Computed values

r2SCAN run on LaRh₅SnP₂ (space group P4/mmm) finished: perceptual lightness L* = 76, a* (CIELAB colour) = -2, CIELAB b* = -1, metric chroma C*ab = 2